Simulation summary

| crystal | space group | system | method | remark | result |
|---|---|---|---|---|---|
| pristine rhodium (111) substrate | - | C atom (bonded to O and 2 C, and to Rh of the surface) of intact adsorbed acetone, θ = 1.01 nm⁻² | RPBE ΔSCF on r2SCAN+rVV10 geometries | - | C 1s binding energy (referenced to the Fermi level, calibrated to one measured line) 284.84 eV |
| the reaction OH* → H* + O* on Si-terminated C54-TiSi2(111) | - | - | rev-vdW-DF2 | this method missed its lab check | forward activation barrier from the adsorbed reactant 0.69 eV |
| first intermediate in the aqueous cleavage of the Si-Si bond of SiH2(OH)-Si(SiH3)3 (a cluster model of silicon) by HF2⁻ | - | 3 further explicit waters, etchant at 1 mol/L, associative path; at this point: adduct | ωB97M-V/SMD//B3LYP-D4 | - | Wiberg index of the scissile Si–Si bond to the leaving group 0.90; intrinsic atomic orbital partial charge on the central silicon atom 0.96 e; leaving-silicon IAO charge -0.24 e; Wiberg bond index of the newly formed Si–F bond 0.37 |
| amorphous In-Ga-Zn-O (In:Ga:Zn = 1:3:2) | - | O atom (bonded to 1 In, 1 Ga and 1 Zn; 3.56 Å from the defect) at interstitial H (charge +1; as a hydroxyl; nearest metals Zn at 2.5 Å, In at 2.7 Å, Zn at 2.8 Å, Ga at 3.0 Å and Zn at 3.0 Å) | HSE06 on r2SCAN geometries | such values missed their lab check; a learned potential made the glass | ¹⁷O quadrupolar coupling constant C_Q 3.64 MHz |
| gas-phase elimination of atomic fluorine from SiHFCl⁺ yielding SiHCl⁺ | - | - | ωB97M-V//ωB97X-D3(BJ) | not checked against measurements | D(0 K) 6.19 eV |
| amorphous Ga2O3 | - | Ga atom (bonded to 4 O; 3.23 Å from the defect) at an O vacancy holding two H (charge 0; as two H on metals; the missing O was bonded to 4 Ga; nearest metals Ga at 1.8 Å, Ga at 2.1 Å, Ga at 2.2 Å, Ga at 2.3 Å and Ga at 3.2 Å) | r2SCAN | such values missed their lab check; a learned potential made the glass | ⁷¹Ga C_Q 24.1 MHz; asymmetry parameter η of the electric field gradient tensor 0.50 |
| magnesium monoxide | - | Y(Mg), ground-state configuration in each charge state | r2SCAN | not checked against measurements | relaxation volume of the defect with charge +1, electron chemical potential at the VBM 13.0 Å³; relaxation volume for q = +1, EF at the CBM 22.8 Å³; dE_f/dε_∥ ((001) biaxial strain, tension positive, charge state +1, EF = E_VBM) -187 meV/%; formation energy strain slope, uniaxial tension ∥ [110], q = +1, EF − E_VBM = 0 -89 meV/% |
| disordered RuO2/Ru(0001) with 3.8 OH nm⁻², a stand-in for ruthenium's native oxide | - | reaction O-H* + Ru(tmm)(CO)3 → O-Ru(CO)3(tmm·H)* (Ru(tmm)(CO)3 = tricarbonyl(trimethylenemethane)ruthenium) at a full inhibitor layer of bis(dimethylamino)dimethylsilane (bound by SiMe2(NMe2)2 + H* → SiC4H12N* + C2H7N; 1.9 per nm²), surface cell area 1.57 nm² | r2SCAN+rVV10 | not checked against measurements; one patch of a glass that a learned potential made; other bonds change too | final-state energy with products adsorbed, relative to reactants at infinite separation 0.34 eV |
| gaseous ZrF4(PH3) | - | name: tetrafluoro(phosphine)zirconium | ωB97X-D3(BJ) | - | ZPE 0.955 eV |
| Si(100)(2×1)-H, one H atop each dimer atom | - | etch step (*Si)SiI3 + I(g) → *Si• + SiI4(g) (I• breaking the last Si-Si back bond; once the site has reacted with 2 HI), 1.18 nm² supercell | r2SCAN+rVV10 | other bonds change too; without the halogen atom's spin-orbit coupling | zero-point energy change upon adsorption prior to reaction 0.01 eV; ΔZPE of reaction (separated reactants → separated products) 0.00 eV |
| reaction Al(hfac)(CH3)* → Al(CH3)* + hfac* on Al-terminated θ-CuAl2(001) | - | hfac: hexafluoroacetylacetonate | rev-vdW-DF2 | the saddle has no imaginary mode on a rigid slab; the barrier may be too low, as DFT didn't follow the whole path | Al-O bond length in the transition state (breaking bond) 2.80 Å; zero-point energy contribution to the forward activation barrier 0.00 eV |
| diarsenic triselenide | #12 | Mo(As), 4i site, CN = 6 (Se), mean d = 2.68 Å | r2SCAN+rVV10 | this charge state isn't settled | nearest-neighbour distance dNN of Mo (neighbour: Se), charge +3 2.35 Å; Mo displacement from the ideal lattice site, charge state +3 0.04 Å; nearest-neighbour distance dNN of Mo (neighbour: Se), charge +1 2.55 Å; Mo displacement from the ideal lattice site, charge state +1 0.14 Å; nearest-neighbour distance dNN of Mo (neighbour: Se), charge 0 2.58 Å; Mo displacement from the ideal lattice site, charge state 0 0.16 Å |
| Hf(OEt)4 adsorbed on amorphous SiO2 with 2.1 OSiMe3 and 2.1 OH per nm² | - | coverage 0.69 per nm², intact | r2SCAN+rVV10 | one small patch, and a learned potential made the glass; the surface is metastable, as it has a lower form | shortest bond length between an Hf atom of the adsorbate and an O atom of the surface 2.43 Å; shortest O-H···O hydrogen bond length, from surface H to acceptor O 2.05 Å; largest change in Hf–O bond distance upon adsorption 0.055 Å; largest change in C–O bond distance upon adsorption 0.015 Å |
| OH-terminated amorphous InGaZnO4 (6.9 OH nm⁻²) | - | Zr atom (in Cl2HOZr; bonded to O and 2 Cl, and to 2 O of the surface) of the adsorbed product of the step O-ZrCl3* + H2O → O-ZrCl2(OH)* + HCl (earlier: ZrCl4 binds at O-H and loses Cl as HCl), θ = 0.86 nm⁻² | r2SCAN ΔSCF on r2SCAN+rVV10 geometries | not checked against measurements; one small patch, and a learned potential made the glass; the surface is metastable, as it has a lower form; the product may have lower forms; less sure for a transition metal in a compound | XPS chemical shift of Zr 3d5/2 vs. Zr bonded to 4 Cl in ZrCl4(g) -3.06 eV; initial-state term of ΔEB(Zr 3d5/2) relative to Zr attached to 4 Cl in ZrCl4 gas -2.12 eV; core-hole screening part of the Zr 3d5/2 CLS relative to Zr coordinated to 4 Cl in an isolated ZrCl4 molecule -0.94 eV |
| Lu-doped wurtzite GaN with Lu on 8.33% of cation sites | - | (0001) layer biaxially strained by -2%, one quasi-random Ga44Lu4N48 structure, one polar domain | r2SCAN+rVV10 | - | clamped-ion term e33^(0) -0.94 C/m2; relaxed-ion minus clamped-ion piezoelectric constant e33 1.62 C/m2; clamped-ion component C33 of the elastic tensor 463 GPa |
| gas-phase dissociative electron attachment e⁻ + AlCl(OtBu) → AlCl + OtBu⁻ | - | - | r2SCAN-D4//ωB97X-D3(BJ) | not checked against measurements | Eth (thermochemical, 0 K) 1.34 eV |